Simulation summary

scission of the Si-N bond of Si(NHSiH3)(NH2)2-NHSiH3 (a Si3N4 model cluster) by H2PO4⁻ in aqueous solution, 3 further explicit waters, etchant at 1 mol/L, associative path | ωB97M-V/SMD//B3LYP-D4 (remark: this method missed its lab check; the change with temperature is unreliable; ωB97M-V's Si-N barriers are far below those from measured etch rates) | Gibbs energy barrier at 80 °C (largest rise from the reactants or any minimum reached first) 44.0 kJ/mol | log10 of the Eyring rate per bond in s⁻¹ (80 °C, 1 mol/L of etchant) 6.4 | Gibbs energy barrier at 160 °C (largest rise from the reactants or any minimum reached first) 60.9 kJ/mol | log10 of the Eyring rate per bond in s⁻¹ (160 °C, 1 mol/L of etchant) 5.6
HF2⁻-mediated breaking of the Si–H bond of SiH(NH2)2–H in water (cluster model for H-rich nitride or polysilazane), 3 further explicit waters, etchant at 1 mol/L, associative path | ωB97M-V/SMD//B3LYP-D4 (remark: this method missed its lab check; the change with temperature is unreliable; probably overstates the barrier, as another protonated group would leave first) | Gibbs energy barrier at 80 °C (largest rise from the reactants or any minimum reached first) 89.6 kJ/mol | log10 of the Eyring rate per bond in s⁻¹ (80 °C, 1 mol/L of etchant) -0.4
reaction of HF2⁻ with Ge(OGeH3)2(GeH3)-GeH3 in water breaking the Ge-Ge bond (cluster model of Ge under native GeOx), 3 further explicit waters, etchant at 1 mol/L, direct path with no adduct | ωB97M-V/SMD//B3LYP-D4 (remark: this method missed its lab check; the change with temperature is unreliable; ωB97M-V's barriers for Ge and SiGe are far above those from measured etch rates) | Gibbs energy barrier at 80 °C (largest rise from the reactants or any minimum reached first) 125.8 kJ/mol | log10 of the Eyring rate per bond in s⁻¹ (80 °C, 1 mol/L of etchant) -5.7
TaO(OH)2–OTaO(OH)2 + H3O⁺(aq) (Ta–O acid hydrolysis, Ta2O5 cluster model), 3 further explicit waters, etchant at 1 mol/L, hydrolysis | ωB97M-V/SMD//B3LYP-D4 (remark: this method missed its lab check; the change with temperature is unreliable; the metal has fewer neighbors than in many solids, so may react far more easily than its film; the metal may hold too few waters; ωB97M-V's barriers on metals are below measured ones; forms with a further bridge, which can be much lower, were left out) | Gibbs energy barrier at 80 °C (largest rise from the reactants or any minimum reached first) 68.3 kJ/mol | log10 of the Eyring rate per bond in s⁻¹ (80 °C, 1 mol/L of etchant) 2.8 | Gibbs energy barrier at 160 °C (largest rise from the reactants or any minimum reached first) 69.3 kJ/mol | log10 of the Eyring rate per bond in s⁻¹ (160 °C, 1 mol/L of etchant) 4.6
NH3-mediated aqueous Si–O bond hydrolysis in the Si(NH2)3-OSiH3 cluster model of SiO_xN_y, 3 further explicit waters, etchant at 1 mol/L, associative path | ωB97M-V/SMD//B3LYP-D4 (remark: this method missed its lab check; the change with temperature is unreliable; probably overstates the barrier, as another protonated group would leave first) | Gibbs energy barrier at 80 °C (largest rise from the reactants or any minimum reached first, even off the path) 74.9 kJ/mol | log10 of the Eyring rate per bond in s⁻¹ (80 °C, 1 mol/L of etchant) 1.8
the aqueous cleavage of the Al-N bond of AlCl2(H2O)-NHAl(OH)2(H2O) (a cluster model of AlN) by HF, 3 further explicit waters, etchant at 1 mol/L, a path on which the metal first binds the new group | ωB97M-V/SMD//B3LYP-D4 (remark: this method missed its lab check; the change with temperature is unreliable; the metal has fewer neighbors than in many solids, so may react far more easily than its film; the metal may hold too few waters; ωB97M-V's barriers on metals are below measured ones; forms with a further bridge, which can be much lower, were left out) | Gibbs energy barrier at 80 °C (largest rise from the reactants or any minimum reached first) 63.4 kJ/mol | log10 of the Eyring rate per bond in s⁻¹ (80 °C, 1 mol/L of etchant) 3.5
the aqueous cleavage of the Si-Si bond of SiF2-Si on an edge of a ten-atom cage cut from silicon and capped with H, as on a (100) face (a cluster model of silicon) by HF with H3O⁺, 3 further explicit waters, etchant at 1 mol/L, its parts already together, associative path | ωB97M-V/SMD//B3LYP-D4 (remark: this method missed its lab check; the change with temperature is unreliable; B3LYP-D4 and ωB97M-V disagree, so the saddle may be misplaced) | Gibbs energy barrier at 80 °C (largest rise from the reactants or any minimum reached first) 103.9 kJ/mol | log10 of the Eyring rate per bond in s⁻¹ (80 °C, 1 mol/L of preassociated etchant) -2.5
Si-O bond breaking by aqueous F⁻/NH4⁺ etchant in the Si(OSiH3)(CH3)2-OSiH3 cluster model of low-k carbon-doped oxide, 3 further explicit waters, etchant at 1 mol/L, its parts already together, associative path | ωB97M-V/SMD//B3LYP-D4 (remark: this method missed its lab check; the change with temperature is unreliable) | Gibbs energy barrier at 80 °C (largest rise from the reactants or any minimum reached first) 89.1 kJ/mol | log10 of the Eyring rate per bond in s⁻¹ (80 °C, 1 mol/L of preassociated etchant) -0.3
reaction in which H2O2 oxidises the Ge–Ge bond of the germanium model fragment Ge(GeH3)(OH)F-GeH3 in an aqueous medium, 3 further explicit waters, etchant at 1 mol/L, multistep oxidation | ωB97M-V/SMD//B3LYP-D4 (remark: this method missed its lab check; the change with temperature is unreliable; ωB97M-V's barriers for Ge and SiGe are far above those from measured etch rates) | Gibbs energy barrier at 80 °C (largest rise from the reactants or any minimum reached first) 130.7 kJ/mol | log10 of the Eyring rate per bond in s⁻¹ (80 °C, 1 mol/L of etchant) -6.5
NH3-mediated aqueous Si–O bond hydrolysis in the Si(NH2)(OH)2-OSiH3 cluster model of SiO_xN_y, 3 further explicit waters, etchant at 1 mol/L, associative path | ωB97M-V/SMD//B3LYP-D4 (remark: this method missed its lab check; the change with temperature is unreliable; probably overstates the barrier, as another protonated group would leave first) | Gibbs energy barrier at 80 °C (largest rise from the reactants or any minimum reached first, even off the path) 70.3 kJ/mol | log10 of the Eyring rate per bond in s⁻¹ (80 °C, 1 mol/L of etchant) 2.5
ethylenediamine-promoted aqueous Si-C bond breaking by H2O in the Si(OH)2F-CH3 cluster model of low-k carbon-doped oxide, 3 further explicit waters, etchant at 1 mol/L, associative path | ωB97M-V/SMD//B3LYP-D4 (remark: this method missed its lab check; the change with temperature is unreliable) | Gibbs energy barrier at 80 °C (largest rise from the reactants or any minimum reached first) 143.0 kJ/mol | log10 of the Eyring rate per bond in s⁻¹ (80 °C, 1 mol/L of etchant) -8.3
the aqueous oxidation of the Si-As bond of SiH2(OH)-AsH2 (a cluster model of arsenic-doped silicon) by H2SO5, 3 further explicit waters, etchant at 1 mol/L, its parts already together, multistep oxidation | ωB97M-V/SMD//B3LYP-D4 (remark: this method missed its lab check; the change with temperature is unreliable; B3LYP-D4 and ωB97M-V disagree, so the saddle may be misplaced) | Gibbs energy barrier at 80 °C (largest rise from the reactants or any minimum reached first) 99.1 kJ/mol | log10 of the Eyring rate per bond in s⁻¹ (80 °C, 1 mol/L of preassociated etchant) -1.8 | Gibbs energy barrier at 130 °C (largest rise from the reactants or any minimum reached first) 108.0 kJ/mol | log10 of the Eyring rate per bond in s⁻¹ (130 °C, 1 mol/L of preassociated etchant) -1.1
the aqueous cleavage of the Ge-O bond of Ge(OH)3-OSiH3 (a cluster model of SiGe's oxide) by oxalic acid, 3 further explicit waters, etchant at 1 mol/L, associative path | ωB97M-V/SMD//B3LYP-D4 (remark: this method missed its lab check; the change with temperature is unreliable) | Gibbs energy barrier at 80 °C (largest rise from the reactants or any minimum reached first) 63.0 kJ/mol | log10 of the Eyring rate per bond in s⁻¹ (80 °C, 1 mol/L of etchant) 3.6
aqueous cleavage of the Ga-O bond of Ga(OH)2(H2O)-OSn(OH)3 (a cluster model of an oxide of In, Ga, Zn or Sn, such as IGZO or ITO) by acid hydrolysis with H3O⁺, 3 further explicit waters, etchant at 1 mol/L, hydrolysis | ωB97M-V/SMD//B3LYP-D4 (remark: this method missed its lab check; the change with temperature is unreliable; a structure keeps a stray imaginary mode; the metal has fewer neighbors than in many solids, so may react far more easily than its film; the metal may hold too few waters; ωB97M-V's barriers on metals are below measured ones; forms with a further bridge, which can be much lower, were left out) | Gibbs energy barrier at 80 °C (largest rise from the reactants or any minimum reached first) 44.5 kJ/mol | log10 of the Eyring rate per bond in s⁻¹ (80 °C, 1 mol/L of etchant) 6.3 | Gibbs energy barrier at 160 °C (largest rise from the reactants or any minimum reached first) 44.7 kJ/mol | log10 of the Eyring rate per bond in s⁻¹ (160 °C, 1 mol/L of etchant) 7.6
aqueous SiF3-OSi(OH)3 + H2O2 reaction (Si–O cleaved, etchant O–O bond preserved, SiO2 cluster model), 3 further explicit waters, etchant at 1 mol/L, associative path | ωB97M-V/SMD//B3LYP-D4 (remark: this method missed its lab check; the change with temperature is unreliable) | Gibbs energy barrier at 80 °C (largest rise from the reactants or any minimum reached first) 69.2 kJ/mol | log10 of the Eyring rate per bond in s⁻¹ (80 °C, 1 mol/L of etchant) 2.6
Ge–O bond-breaking reaction between HF2⁻ and GeF3-OSi(OH)3 (germanium silicate in the cluster approximation) under aqueous conditions, 3 further explicit waters, etchant at 1 mol/L, associative path | ωB97M-V/SMD//B3LYP-D4 (remark: this method missed its lab check; the change with temperature is unreliable) | Gibbs energy barrier at 80 °C (largest rise from the reactants or any minimum reached first) 36.4 kJ/mol | log10 of the Eyring rate per bond in s⁻¹ (80 °C, 1 mol/L of etchant) 7.5